Q: What does r²SCAN+rVV10+SOC give for 2H-WSe₂ (monolayer, free-standing), defect: OH₂_Se (remark: the same atoms are lower as another defect; such values missed their lab check)?
A: The transition level above valence band (+1/0) is 0.04 eV, the transition level below conduction band (+1/0) is 1.38 eV and the transition level relative to the vacuum level (+1/0) is -5.05 eV.

Task: estimate the HSE06 result for an interstitial Co atom (Coᵢ) in ordered Hf₀.₅Zr₀.₅O₂ (space group No. 4) (atomically ordered alloy) (remark: a lower state may be missing; less sure for a partly filled d or f shell; the host's gap may be too narrow; this method missed its lab check).
Answer: transition level above valence band (0/-2) 5.04 eV and transition level below conduction band (0/-2) 0.70 eV

Task: estimate the DD-RSH-CAM result for an interstitial Ta atom (Taᵢ) in orthorhombic antimony(III) selenide (space group No. 62) (remark: a lower state may be missing; the guest may have taken a host atom's site; spin-orbit coupling matters here, and is left out; less sure for a partly filled d or f shell; an unsure finite-size correction; this method missed its lab check).
Answer: transition level above valence band (+5/+2) 0.71 eV and transition level below conduction band (+5/+2) 0.66 eV

Task: estimate the HSE06 result for the Bi–Bi complex (Bi_Si–Bi_Si) in diamond cubic elemental silicon (overall spin moment 1 μB when the defect charge is +1, 0 μB when it is 0) (remark: one charge is never the lowest (negative U); it has rearranged away from the named sites; the pair isn't bound at some charges).
Answer: transition level above valence band (+1/0) 0.81 eV and transition level below conduction band (+1/0) 0.33 eV

Q: What does DD-r²SCAN give for an O substitutional on N (O_N) in wurtzite aluminium nitride (space group No. 186) (overall spin moment 0 μB when the defect charge is +1, 1 μB when it is 0) (remark: one charge is never the lowest (negative U))?
A: The transition level above valence band (+1/0) is 5.84 eV and the transition level below conduction band (+1/0) is 0.81 eV.

Q: What does DD-RSH-CAM give for a Pd substitutional on Zn (Pd_Zn) in ordered Mg₀.₅Zn₀.₅O (space group No. 26) (atomically ordered alloy) (remark: less sure for a partly filled d or f shell; the host's gap may be too wide)?
A: The transition level above valence band (+2/+1) is 1.25 eV, the transition level below conduction band (+2/+1) is 4.48 eV, the transition level above valence band (+1/0) is 2.59 eV, the transition level below conduction band (+1/0) is 3.14 eV, the transition level above valence band (0/-1) is 4.44 eV and the transition level below conduction band (0/-1) is 1.29 eV.

Q: What does r2SCAN give for the Li–As complex (Liᵢ–As_N) in wurtzite gallium(III) nitride (space group No. 186) (ground-state structure at each charge state q) (remark: the pair may not be bound; one charge would lose its carrier to a band; not checked against measurements)?
A: The transition level above valence band (+2/+1) is -0.22 eV, the pressure coefficient of the transition level's height above the valence band (+2/+1) is -3 meV/GPa and the pressure coefficient of the transition level's depth below the conduction band (+2/+1) is 39 meV/GPa.

Q: What does DD-r²SCAN give for the vacancy–P complex (V_C–P_C) in 4H-carborundum (both defect sites at hexagonal (h) C positions, net magnetization 1 μB in charge state 0 and 0 μB in charge state -1) (remark: one charge is never the lowest (negative U))?
A: The transition level above valence band (0/-1) is 2.32 eV and the transition level below conduction band (0/-1) is 1.18 eV.